DFT results

formula & space group & functional & remark & volume per atom [A^3/atom] \\
\hline
OsBi₆O₁₂ & R3̄ & r²SCAN+D3(BJ) & - & 14.9 \\
Mn₅Fe₂Co₇ & P4/mmm & HSE06 hybrid DFT & doubtful: the cell isn't fully relaxed & 13.0 \\